Formula  Space group  Method  Lowest optical-branch frequency at the BZ center (negative for an imaginary mode) [1/cm]
monoclinic Sr2CP2ClBr  Cm, no. 8  r²SCAN  46.37